Simulation summary

compound  symmetry  system  theory  result  measured
AuAgCu  I4mm  -  EAM (force field)  lowest zone-centre optic mode frequency (negative when imaginary) 89.44 cm⁻¹  -
LuAP  R-3c  -  PBEsol  lowest zone-centre optic mode frequency (negative when imaginary) -82.52 cm⁻¹; mean high-frequency relative permittivity 4.268; directionally averaged long-wavelength refractive index 2.066; refractive index difference n_e − n_o -0.041  LuAlO3 (Pnma): refractive index = 1.94 (single crystal, at 365 nm, Ce-activated)
TaNbCo3Ni  R3m  -  r2SCAN  lowest zone-centre optic mode frequency (negative when imaginary) -78.43 cm⁻¹  -
Pd3Cu  Pmmm  -  HSE03  lowest zone-centre optic mode frequency (negative when imaginary) 94.45 cm⁻¹  -
SAt  P-1  fixed SeAt cell  r2SCAN+D3(BJ)  lowest zone-centre optic mode frequency (negative when imaginary) -57.15 cm⁻¹  -
MgCuAl4  C2/m  -  HSE06  lowest zone-centre optic mode frequency (negative when imaginary) 58.18 cm⁻¹  -
Ga5N3P2  R3m  -  PET-OMat-S (machine-learned potential)  lowest zone-centre optic mode frequency (negative when imaginary) 58.93 cm⁻¹  -
MnIr2  Cmmm  uniaxial ε_[010] = +3.6%, ε_⊥ = 0  SevenNet-l3i5 (machine-learned potential)  lowest zone-centre optic mode frequency (negative when imaginary) 69.64 cm⁻¹  -
Ag3AuSe2  R-3c  -  r2SCAN  lowest zone-centre optic mode frequency (negative when imaginary) -30.52 cm⁻¹  -
Pt2Si  I4/mmm  -  LDA  lowest zone-centre optic mode frequency (negative when imaginary) 137.5 cm⁻¹  -
VPt3  Pm-3m  -  HISS  lowest zone-centre optic mode frequency (negative when imaginary) 127.1 cm⁻¹  -
CuGa3As2Se2  P-4m2  at 3 GPa  HSE06  lowest zone-centre optic mode frequency (negative when imaginary) 56.44 cm⁻¹  -
Cs2MgGeTe4  I-42m  -  PBEsol  lowest zone-centre optic mode frequency (negative when imaginary) 39.53 cm⁻¹  -
ordered Sc0.5Al0.5N  Pmc2_1  -  PBEsol  lowest zone-centre optic mode frequency (negative when imaginary) 123.0 cm⁻¹; direction-averaged lattice contribution to the thermal conductivity at 300 K 36.07 W/mK; isotopically pure lattice thermal conductivity κ_pure at 300 K, averaged over x, y and z 36.07 W/mK  -
LiNbO3-type zinc metastannate  -  ε_[0001] = +1.5%, uniaxial  PBEsol  lowest zone-centre optic mode frequency (negative when imaginary) 105.5 cm⁻¹  -
LiAg2SbS4  I-4  ε_[110] = -0.5%, uniaxial  HSE06  lowest zone-centre optic mode frequency (negative when imaginary) 34.73 cm⁻¹  -
PbZnO2  Pnma  at 8 GPa  r2SCAN  lowest zone-centre optic mode frequency (negative when imaginary) 34.83 cm⁻¹; mean high-frequency relative permittivity 6.371; directionally averaged long-wavelength refractive index 2.524  -
Pb3SnS4  R-3m  at 6 GPa  PBEsol  lowest zone-centre optic mode frequency (negative when imaginary) 49.47 cm⁻¹  -
B19 nickel titanium  -  -  HSE06  lowest zone-centre optic mode frequency (negative when imaginary) 108.8 cm⁻¹  -
Y6AlGaN2  Fm-3m  +6.75% shear strain between [110] and [001]  HISS  lowest zone-centre optic mode frequency (negative when imaginary) 43.29 cm⁻¹  -
Cr2Ta2C3  C2/m  +2% biaxial strain in the (010) plane  PBEsol  lowest zone-centre optic mode frequency (negative when imaginary) 124.5 cm⁻¹  -
SrLa2SnO6  R-3  -  r2SCAN  lowest zone-centre optic mode frequency (negative when imaginary) 109.3 cm⁻¹; mean high-frequency relative permittivity 4.020; directionally averaged long-wavelength refractive index 2.005; refractive index difference n_e − n_o -0.076  -
LaPt4Al3  R-3m  -  HSE06  lowest zone-centre optic mode frequency (negative when imaginary) 68.04 cm⁻¹  -
ScCuS2  R-3m  -  r2SCAN  lowest zone-centre optic mode frequency (negative when imaginary) 77.32 cm⁻¹  -
PtAlO2  R-3m  -  r2SCAN  lowest zone-centre optic mode frequency (negative when imaginary) 178.5 cm⁻¹  -
scheelite-type yttrium orthovanadate  -  -  PBEsol  lowest zone-centre optic mode frequency (negative when imaginary) 148.3 cm⁻¹  -
Ta5NbC4  P4/m  -  r2SCAN  lowest zone-centre optic mode frequency (negative when imaginary) 73.60 cm⁻¹  -
BN  P-6m2  -4.5% uniaxial strain along [1-100]  r2SCAN+rVV10  lowest zone-centre optic mode frequency (negative when imaginary) 43.75 cm⁻¹  -
Ag4SnIn  P4/mmm  -  PBEsol  lowest zone-centre optic mode frequency (negative when imaginary) 54.83 cm⁻¹  -
RbPbIrH6  P3m1  -  PBEsol  lowest zone-centre optic mode frequency (negative when imaginary) 58.45 cm⁻¹; mean high-frequency relative permittivity 5.432; directionally averaged long-wavelength refractive index 2.331; refractive index difference n_e − n_o -0.566  -
CdHg2Zn2Se5  I-4m2  -1% biaxial strain in the (001) plane  Stillinger-Weber (force field)  lowest zone-centre optic mode frequency (negative when imaginary) 40.29 cm⁻¹  -
GaAl5SbAs5  P3m1  (0001) in-plane biaxial strain of -4.5%  PBEsol  lowest zone-centre optic mode frequency (negative when imaginary) 33.07 cm⁻¹  -